With DFT-HSE06, we obtain for a (010)-oriented surface of MgSn5Te6 (C2/m, #12) (thickness t = 13.2 Å) a calculated band gap of 0.92 eV.
Calculations on Al4Co3FeMn4 (I4mm, #107) with DFT-PBEsol yield an energy of mixing from MnFeAl and MnCoAl in the P4/nmm structure of -17.50 meV/atom, a Poisson's ratio (Hill average) of 0.255, a longitudinal speed of sound in a polycrystal of 7.229 km/s, a transverse speed of sound in a polycrystal of 4.146 km/s and an elastic Debye temperature of 611.2 K.
With OFR2, we obtain for the neutral Pt vacancy (VPt) (site 2 of 4) in Hf2Pt9Ta (P4/mmm, #123) (relative to the pure elements, supercell of 24 atoms) (remark: doubtful: it includes the strain energy of another functional's geometry) a defect formation energy of 2.05 eV.
Calculations on SrRuSi3 (I4mm) with DFT-PBEsol yield a lowest optical phonon at the zone centre (negative if imaginary) of 141.1 cm⁻¹.
Calculations on In substituting for Hg (site 3 of 3) in Hg3SSe2 (Cc) (1 in 18) with DFT-HSE06 yield a calculated gap between filled and empty levels of 0.000 eV.
With DFT-PBEsol, we obtain for Pd at the Ni position (PdNi) in infinite-layer LaNiO2 (1 in every 8 substituted) a density of states within about 0.4 eV of the Fermi level of 0.228 states/eV per atom, a net spin moment of the cell of 0.100 μB and a largest spin moment on one atom of 0.664 μB.
With AM05, we obtain for a (100)-oriented surface of NbSn2 (I4/mmm, #139) (thickness t = 7.3 Å) (remark: doubtful: it includes the strain energy of another functional's geometry) a surface energy of 1.60 J/m².
With DFT-HSE06, we obtain for a (111)-oriented surface of InTi3 (Pm-3m, #221) (thickness t = 11.9 Å) (remark: doubtful: it includes the strain energy of another functional's geometry) a surface energy of 1.82 J/m².
Calculations on Fe at the Ge position (FeGe) in Ga2GeO5 (Pnnm, #58) (1 in every 4 substituted) with DFT-PBEsol yield a calculated gap between filled and empty levels of 0.190 eV.
Calculations on a (010)-oriented surface of Sc6Se5Si (C2/m, #12) (thickness t = 5.7 Å) with DFT (LDA) (remark: doubtful: it includes the strain energy of another functional's geometry) yield a surface energy of 1.09 J/m².
Calculations on PtS4V (C2/m, #12) with PBEsol+DMFT yield a largest lasting moment of a d shell in the paramagnet of 0.714 μB, a largest instantaneous moment of a d shell of 1.902 μB and a mass enhancement of the quasiparticles of 1.617.
Calculations on the neutral Si self-interstitial (Si_i) in Ag2Si4Y3 (C2/m, #12) (supercell of 27 atoms) with DFT-r2SCAN yield a largest shift of a host atom of 1.416 Å.
Calculations on a (110) slab of CV2 (~7 Å thick, outermost V replaced by Cr) with DFT-PBEsol yield a work function of 3.72 eV.
Calculations on CoPPd (P4/nmm, #129) with TM yield a density of states within about 0.2 eV of the Fermi level of 0.267 states/eV per atom.
With DFT-r2SCAN, we obtain for the neutral Si vacancy (VSi) (site 2 of 3) in a sheet of AsSi (supercell of 36 atoms) a height between the outermost atoms of 4.753 Å, a mean outward shift of the defect site's first shell of neighbours of -0.629 Å and a largest shift of a host atom of 1.935 Å.
Calculations on Cr2Hf3Mn6Zr (R3m, #160) with DFT (LDA) yield a calculated band gap of 0.00 eV.
With MS-PBEl, we obtain for the neutral Pd vacancy (VPd) in Au2CrPd (P4/mmm, #123) (supercell of 32 atoms) a density of states within about 0.4 eV of the Fermi level of 0.613 states/eV per atom, a spin polarisation near the Fermi level of 76.24 %, a net spin moment of the cell of 33.49 μB and a largest spin moment on one atom of 3.717 μB.
Calculations on a sheet of MoNCl3 (P-1) (2 layers) with N12 yield an ionization potential of 7.61 eV.
Calculations on the (100) surface of Cs2SnCl2At2 (I4/mmm) (8.3 Å film) with DFT-HSE06 yield a calculated smallest direct gap of 2.484 eV.
With MACE-MPA-0+D3(BJ) (machine-learned potential), we obtain for HgMg2Se3 (Cc, #9) an energy of formation of -0.89 eV per atom.
Calculations on the (0001) surface of CoPd (R-3m) (8.4 Å film) with DFT-PBEsol yield a work function of 5.06 eV.
Calculations on Ba at the Cs position (BaCs) in Cl3CsYb (R-3m, #166) (1 in every 7 substituted) with DFT-HSE06 yield a calculated widest gap near the Fermi level of 2.707 eV and a calculated gap between filled and empty levels of 0.000 eV.
With HISS, we obtain for a two-dimensional structure of HfS4Sn an ionization potential of 7.85 eV.
With DFT-r2SCAN, we obtain for the (001) surface of AmI2 (P21/c) (15.2 Å film) (remark: doubtful: it includes the strain energy of another functional's geometry) a surface energy of 0.31 J/m².